* initially bare CoSi2(111), ending in a Si-Co-Si trilayer, after adsorbing 0.9 O per nm², 1.10 nm² cell: r2SCAN+rVV10 (remark: from a provisional projection) pre-modification mean ICOHP of the back bonds to Co that survive, at surface Si that becomes bonded to 1 added O -2.43 eV, final-state average ICOHP of the unbroken back bonds to Co of surface Si atoms having 1 added O neighbours -2.08 eV
* isolated Au adatom at the B-type step (triangular microfacet) on Zn(0001): transition-state theory on r2SCAN+rVV10 (remark: this method missed its lab check on barriers; the adatom is metastable, as it's lower once it enters or rearranges the surface) single-path hop rate of a step-attached adatom along the step foot at 25 °C 1e+06 s⁻¹, single-path hop rate of a step-attached adatom along the step foot at 100 °C 1.9e+07 s⁻¹, single-path hop rate of a step-attached adatom along the step foot at 250 °C 5e+08 s⁻¹, single-path hop rate of a step-attached adatom along the step foot at 400 °C 3.1e+09 s⁻¹
* Mo atom inserted into amorphous ZrSiO₄, q = +5, midgap Fermi level, mean over the most stable site in each supercell: r²SCAN (remark: not checked against measurements; a learned potential made the glass) heat of solution relative to bulk Mo 1.99 eV, solution energy (atomic Mo reference) -3.63 eV
* Ge(100)-(2×1), with one H on each dimer atom, etch step (*Ge)2(*GeH)Ge(NH2) + H2O(g) → (*Ge)2Ge(NH2)(OH) + *GeH2 (H2O breaking the Ge-Ge dimer bond), 1.28 nm² cell: transition-state theory on HSE06-D3(BJ)//r2SCAN+rVV10 (remark: r2SCAN+rVV10 missed its lab check on barriers) log base 10 of the number of barrier crossings per second per open site from the gas at 25 °C and 1 Torr -13.2, log base 10 of the number of barrier crossings per second per open site from the gas at 250 °C and 1 Torr -6.3, log base 10 of the number of barrier crossings per second per open site from the gas at 600 °C and 1 Torr -2.5, log base 10 of the per-second reaction rate constant of the adsorbed species at 25 °C -9.0, log base 10 of the per-second reaction rate constant of the adsorbed species at 250 °C 0.3, log base 10 of the per-second reaction rate constant of the adsorbed species at 600 °C 5.2
* GaAs, Te–H defect pair (Te_As–Hᵢ), energetically preferred configuration in each charge state: HSE06 lowest eigenvalue of the elastic dipole tensor in charge state 0 (positive for lattice expansion) 6.6 eV, intermediate principal elastic dipole component, charge 0 (sign convention: positive = expansive) 6.6 eV, P_1 in the 0 charge state (elastic dipole principal values ordered P_1 ≥ P_2 ≥ P_3, positive for dilatation of the crystal) 7.2 eV
* MgF₂ (110), ligand transfer F* + BCl3 → Cl* + BFCl2, which hands Cl to a top Mg atom (originally bonded to 5 F; already with 1 Cl in place of as many F), in-plane supercell area: 1.58 nm2: RPBE//r2SCAN+rVV10 (remark: not checked against measurements; the product has a lower form) reaction energy from the separated reactants to the separated products 0.68 eV, product desorption energy -0.11 eV
* WO(CH₃)₄···Al(CH₃)₂Cl product complex formed by gas-phase ligand exchange between WO(CH₃)₃Cl and Al(CH₃)₃, S = 0: ωB97M-V//ωB97X-D3(BJ) (ωB97X-V for some structures) (remark: not checked against measurements) enthalpy change from the free reactants at 298 K -132.1 kJ/mol
* Ag atom inserted into amorphous Si₃N₄, defect charge +1, ensemble average over cells: r2SCAN+rVV10 on r2SCAN geometries (remark: not checked against measurements; a learned potential made the glass; a lower path may be missing; the guest binds to a flaw of the glass in some cells) effective migration barrier over 10 Å, measured from the lowest site 3.62 eV
* ZnTe (F-43m) with Cl on 1.56% of the Te sites (2.8×10²⁰ cm⁻³), periodic array of neutral dopants, at the undoped r2SCAN+rVV10 lattice, no spin-orbit coupling: r²SCAN (remark: not checked against measurements) host-core-aligned shift of the valence band maximum (VBM) with doping -0.031 eV, spectral weight P_Km(k) of the valence band edge state 97 %, chlorine character of the valence band edge 0.2 %, dopant-induced CB edge shift (host-core reference) -0.211 eV, band-unfolding weight of the CBM state 63 %, Cl contribution to the conduction band minimum 3.3 %
* (0001) face of α-quartz SiO₂ bearing 9.7 geminal Si–OH per nm², after 2.8 HCl per nm² were added, one impact of a neutral 25 eV Ar atom, polar angle 0°, aim 0.1 Å from highest Si, trajectory clearing an H at 1.2 Å above the top by 1.83 Å and an H at 0.7 Å above the top by 1.46 Å, T_slab = 0 K: r²SCAN (remark: not checked against measurements; a longer run might end differently; one trajectory, not a mean) ΔE from the pre-impact slab and free projectile to the relaxed slab and everything that left it, at rest 3.87 eV
* loss of one H atom from adsorbed CH₃CHCH to the Ir(100) surface, leaving CH₂CHCH* and H*: rev-vdW-DF2 (remark: not checked against measurements) reaction energy for separately adsorbed reactants and products -0.63 eV
* atomic H adsorbed on Si-terminated NiSi2(111) precovered with 8.7 Cl per nm², 1.15 nm² cell: r2SCAN+rVV10//rev-vdW-DF2 (remark: the same calculation in rev-vdW-DF2 missed its lab check on clean surfaces; the surface itself rearranges) formation energy relative to H₂(g) -0.14 eV, coverage-induced change in adsorption energy from the clean surface (positive if weaker) 0.28 eV
* amorphous In-Zn-O (In:Zn = 1:1) containing one interstitial O₂ molecule, at a site beside a void where it rests at charge 0 as a triplet O2 molecule, with O bonded to no metal, and O bonded to In at 2.41 Å, In at 2.62 Å: HISS (remark: a learned potential made the glass; not checked against measurements, and a related check on crystals missed; one site in one model) correlation energy U including structural relaxation 1.04 eV
* hydroxylated monoclinic HfO2(-111), with 2.3 terminal OH and 2.3 bridging OH per nm², band of the symmetric stretch of H bonded to Hf and Si (mixed with the antisymmetric stretch of H bonded to Hf and Si; 2 modes per cell) at the reacting site after the step O-H* + SiH3(NSi2H6) → O-SiH3* + disilazane, 1.3 nm² cell: rev-vdW-DF2 (remark: not checked against measurements; the product may have lower forms) integrated IR absorption intensity per cell, polarised along the surface normal 98 km/mol
* CH2CF2 adsorbed on Rh(100): rev-vdW-DF2 d(C_ads–Rh_surf), shortest 2.06 Å, d(C–H) in the adsorbate 1.10 Å, d(C–C) in the adsorbate 1.48 Å, d(C–F) in the adsorbate 1.38 Å
* short-circuited SrVO₃(001)/Hf₀.₅Zr₀.₅O₂(001)/SrVO₃(001) capacitor with a polar Pca2_1 film and SrO-terminated electrodes, 8 cation planes thick, ordered alloy, cubic perovskite SrVO3 strained to fit the film, abrupt single-domain model, polarization counted from cubic fluorite: r2SCAN+rVV10 (remark: not checked against measurements; the electrode is strained by up to 6.8%; sensitive to spin) out-of-plane electric field E_z inside the film (negative if antiparallel to P) 4.2 MV/cm